First-principles data

Task: estimate the GGA-PBEsol result for orthorhombic TaWMo(010) surface (space group Fmm2, orthorhombic) (slab thickness = 9.2 Å).
Answer: density of states within about 0.2 eV of the Fermi level 0.739 states/eV per atom

Task: estimate the GGA-PBEsol result for orthorhombic GaAlN2(100) surface (space group Pmn2_1, orthorhombic) (slab thickness = 9.4 Å).
Answer: mean distance to the nearest neighbour 1.861 Å, distance between the film's outermost nuclei 7.962 Å and shortest distance between two atoms 1.790 Å

Q: What does PBE+D3(BJ) give for triclinic KNaBaSnO4 (space group P-1, triclinic)?
A: The energy of mixing from K2BaSnO4 and Na2BaSnO4 in the C2/m structure is 16.80 meV/atom.

Task: estimate the SevenNet-0+D3(BJ) (machine-learned potential) result for a 2D slab of trigonal Mg2H2O3 (space group P-3m1, trigonal) (2-layer-thick film).
Answer: cleavage energy 0.4 J/m²

Q: What does rVV10 give for CrSi2-type TaGe2 (remark: doubtful: it includes the strain energy of another functional's geometry)?
A: The formation energy is 0.0 eV per atom.

Q: What does rSCAN give for orthorhombic Mn2SeSO8 (space group Amm2, orthorhombic) (remark: doubtful: it includes the strain energy of another functional's geometry)?
A: The formation energy is -1.4 eV per atom.

Q: What does DFT-LDA give for a 2D slab of hexagonal InS (space group P6_3/mmc, hexagonal) (1-layer slab)?
A: The ionization potential is 6.6 eV.

Task: estimate the PBE+D3 result for a neutral B interstitial in B4NP3 (space group Pmm2) (32-atom cell) (remark: doubtful).
Answer: net spin moment of the cell 0.981 μB